PBEsol ΔSCF on r2SCAN geometries gives the (Ge_Al + V_N) complex in 2H-aluminum nitride (charge -2, atom: N with 3 Al at 1.87 to 1.88 Å and 1 Ge at 2.34 Å, 1.8 Å from the defect) (remark: such values missed their lab check) a N 1s core-level shift relative to the perfect crystal of -1.57 eV.
r2SCAN ΔSCF on r2SCAN+rVV10 geometries gives an N atom (bonded to 2 C and Mg; accepting an H bond from O; one of 4 alike) of intact adsorbed bis(N,N'-diisopropylacetamidinato)magnesium on α-cristobalite SiO2(101) slab with single (Q3) silanols at a coverage of 4.9 nm⁻² (adsorption density 0.61 nm⁻²) (remark: not checked against measurements; at best metastable, as a reacted form is lower) a core-level N 1s binding-energy shift (relative to N bonded to 2 C and Mg in gaseous Mg(iPr-amd)2) of 0.45 eV, an initial-state part of the N 1s shift (relative to N bonded to 2 C and Mg in gaseous Mg(iPr-amd)2) of 1.01 eV and a final-state (screening) part of the N 1s shift (relative to N bonded to 2 C and Mg in gaseous Mg(iPr-amd)2) of -0.56 eV.
r2SCAN ΔSCF on r2SCAN+rVV10 geometries predicts that an N atom (bonded to H and 2 C, and to Al of the surface) of intact adsorbed HNEt2 on clean α-Al2O3(0001) slab (adsorption density 0.73 nm⁻²) (remark: not checked against measurements) has a core-level N 1s binding-energy shift (relative to N bonded to H and 2 C in gaseous HNEt2) of 1.38 eV, an initial-state part of the N 1s shift (relative to N bonded to H and 2 C in gaseous HNEt2) of 2.45 eV and a final-state (screening) part of the N 1s shift (relative to N bonded to H and 2 C in gaseous HNEt2) of -1.07 eV.
PBEsol ΔSCF on r2SCAN+rVV10 geometries gives an N atom (in C8H24N4Ta; bonded to 2 C and Ta; one of 4 alike) of the adsorbed product of the step O-H* + Ta(NMe2)5 → O-Ta(NMe2)4* + HNMe2 on OH-terminated β-Ga2O3(010) with 5.8 terminal and 5.8 bridging hydroxyls per nm² (adsorption density 0.73 nm⁻²) (remark: not checked against measurements; the product may have lower forms) a core-level N 1s binding-energy shift relative to N bonded to 2 C and Ta in gaseous Ta(NMe2)5, a mean over 5 such atoms of -0.72 eV.
r2SCAN ΔSCF on r2SCAN+rVV10 geometries gives an N atom (bonded to 2 C and Hf) of intact adsorbed Hf(NEtMe)4 on clean Mo(110) (adsorption density 0.65 nm⁻²) (remark: not checked against measurements; the hole is probably overscreened in this small cell; a charge-transfer final state, so the main line may lie higher) a core-level N 1s binding-energy shift (relative to N bonded to 2 C and Hf in gaseous Hf(NEtMe)4, after adding the adsorbate-free surface's work function) of 0.03 eV and a final-state (screening) part of the N 1s shift (relative to N bonded to 2 C and Hf in gaseous Hf(NEtMe)4, after adding the adsorbate-free surface's work function) of -1.60 eV.
HSE06 ΔSCF on r2SCAN geometries predicts that the (N_O + Si_La) complex in hexagonal lanthana (space group P-3m1, #164) (charge -2, on the O site with 6 La at 2.73 Å, atom: N with 1 Si at 1.81 Å and 5 La at 2.55 to 2.90 Å, part of the defect) (remark: such values missed their lab check) has a ΔEB(N 1s) relative to N_O (q = -1) of 0.41 eV.
HSE06 ΔSCF on r2SCAN+rVV10 geometries predicts that an N atom (in H3N2; bonded to 2 H and N, and to Ga of the surface; donating an H bond to N) of the adsorbed product of the step N2H4 → NHNH2* + H* (N2H4 dissociates at a bond to H) on clean GaN(10-10) (adsorption density 1.01 nm⁻²) (remark: not checked against measurements; the product may have lower forms) has a BE(N 1s) − BE(N 1s, N bonded to 2 H and N in N2H4 gas) of -0.30 eV.
r2SCAN ΔSCF on r2SCAN+rVV10 geometries gives an N atom (in C2H8N, which has no bond to the surface; bonded to 2 H and 2 C; donating 2 H bonds to O) of reacted HNMe2 (turned into C2H8N (with H from the slab, with no bond to the surface)) on hydroxylated anatase TiO2(001), with 4.7 terminal OH per nm² (coverage 0.78 per nm²) (remark: not checked against measurements; the real surface's full reconstruction is left out; other products may be lower) a N 1s core-electron binding-energy shift relative to N with H and 2 C neighbours in gas-phase HNMe2 of 2.24 eV, an initial-state part of the N 1s shift (relative to N bonded to H and 2 C in gaseous HNMe2) of 3.74 eV and a final-state (screening) part of the N 1s shift (relative to N bonded to H and 2 C in gaseous HNMe2) of -1.50 eV.